Calculated properties

| Formula | Space group | Case | Functional | Remark | Result |
|---|---|---|---|---|---|
| 2H-WSe2 | P63/mmc | As substituting for Se, 1 in 16 | rVV10 | - | a 3.363 Å; unit-cell edge length c 13.04 Å; average distance from the dopant site to its 3 nearest neighbors 2.563 Å; change in cell volume per atom -0.476 % |
| (010) monoclinic Ti₅Nb surface | Cm | 4.3 Å thin film | r²SCAN | - | work function φ 3.4 eV |
| Hf3ZrSe8 | P2/m | neutral Hf vacancy (site 1 of 3), 24-atom cell, from the pure elements | vdW-DF-C09 | doubtful: it includes the strain energy of another functional's geometry | E_form 6.9 eV |
| monoclinic Cd₆ZnHg₃Se₂Te₈ | C2 | - | r²SCAN | - | heat of formation -0.5 eV per atom |